Calculated properties

According to PBEsol ΔSCF on HSE06 geometries, a Ga atom (bonded to 4 As at 2.46 Å; 0.7 Å into the Al0.25Ga0.75As from the interface) in a stack of fully strained Al₀.₂₅Ga₀.₇₅As on (001) GaAs (remark: atoms' shifts narrowly missed their lab check; one small model of the interface; the alloy is an ordered stand-in; includes this model's interface dipole) has a Ga 2p XPS peak shift toward higher binding energy from the average position inside the GaAs of 0.03 eV, a Ga 2p core-level shift in the initial-state approximation, referenced to the mean line inside the GaAs of 0.02 eV and a final-state part of the Ga 2p CLS (vs. GaAs interior mean) of 0.01 eV.

At the r2SCAN level, a tungsten interstitial (Wᵢ) in B₄C (Cm, monoclinic) shows a nearest-neighbour W–C distance, charge state +2 of 1.93 Å, a nearest-neighbour W–B distance, charge state +1 of 1.98 Å, a nearest-neighbour W–B distance, charge state 0 of 1.95 Å, a nearest-neighbour W–B distance, charge state -1 of 1.97 Å, a nearest-neighbour W–B distance, charge state -2 of 2.01 Å and a nearest-neighbour W–B distance, charge state -3 of 2.00 Å.

According to rev-vdW-DF2, P substituting for one Ti atom at a depth of 0.4 Å in Si/Ti-terminated TiSi(210) (axes b < c < a) has a perpendicular height of phosphorus measured from the outermost atoms of the clean surface of -0.60 Å, a deviation of the phosphorus atom from the regular lattice position of 0.76 Å, a shortest d(P–Si) of 2.33 Å, a shortest d(P–Ti) of 2.50 Å, a Bader net atomic charge Q(P) of -1.00 e and a max. host atom displacement of 0.20 Å.

According to PBE0-D3(BJ) on r2SCAN+rVV10 geometries, the reaction Si-O + H2O → Si-OH + H-O of one molecule with one Si-O bond in a-CaMgSi₂O₆ (one bond selected for low E_TS, r = 1.7 Å, CN(attacked Si) = 5 O, CN(leaving O) = 2 Si, θ(Si–O–Si) = 126°) (remark: the same calculation in r2SCAN+rVV10 missed its lab check on reaction energies; a learned potential made the glass; other bonds change too; the search is unsure in glasses with a metal) has a reaction energy relative to the gas-phase molecule and the pristine glass (negative = exothermic) of -0.77 eV.

At the r2SCAN+rVV10 level, the reaction Si-CH3 + H2 → Si-H + CH4 of one molecule with one Si-CH3 bond in hydrogenated a-SiCN containing 39 atom % H (Si₃₆N₂₂C₂₈H₅₄ supercell) (for cleavage of one typical 1.87 Å bond between the attacked Si center with 1 H and 3 C ligands and a leaving C connected to 3 H and 1 Si at 105, 113 and 114 degrees to that bond) (remark: the glass is a bond-switching model) shows a computed E_g (Γ point, unreacted cell without the molecule) of 3.89 eV, a computed Γ-point band gap of the supercell in the pre-reaction complex of 3.92 eV, a computed band gap E_g at Γ for the transition structure of 3.89 eV and a computed E_g(Γ) of the product cell of 3.90 eV.

According to LDA, wurtzite ZnO with Be on 25% of the cation sites (stress-free, one quasi-random Zn36Be12O48 cell) (remark: not checked against measurements) has a static relative permittivity ε_r normal to c at constant strain of 8.70 and a static dielectric constant parallel to c at constant strain, ε_∥^S of 9.68.

According to r2SCAN+rVV10, fluorine adatom on the clean GaAs (110) surface (0.74 adsorbates per nm²) has a d_min(F_ads-Ga_surf) of 1.77 Å.

According to r2SCAN+rVV10, the reaction O-H* + Mo(PhEt)2 → O-Mo(PhEt)(PhEt·H)* (Mo(PhEt)2 = bis(ethylbenzene)molybdenum) at a full inhibitor layer of (dimethylamino)trimethylsilane (bound by SiMe3(NMe2) + H* → SiC3H9* + C2H7N; 2.8 per nm²), less one molecule per cell, on amorphous SiO₂ with 4.1×10¹⁴ OH/cm² (1.45 nm² of surface per supercell) (remark: not checked against measurements; a spectator ligand has slipped on or left its metal; from a constrained structure, not a true saddle; one patch of a glass that a learned potential made; the slab has a lower form) has a ΔE_TS (vs. separated reactants) of 1.62 eV, a reaction barrier from the adsorbed state of 2.49 eV and a ΔE_TS = E_TS(with inhibitor) − E_TS(without inhibitor), best site on each surface of 1.72 eV.